Simulation summary

According to r2SCAN, dissolved Ta in Ni2Si [Pnma] (rich limits set by the pure elements or spontaneous vacancies, ignoring other compounds) (remark: this method missed its lab check) has an equilibrium E_a for Ni-vacancy-assisted diffusion from the ground-state site, Ni-rich of 3.75 eV and an activation energy for Ni-vacancy-mediated diffusion at equilibrium under Si-rich conditions, referenced to the most stable site of 1.86 eV.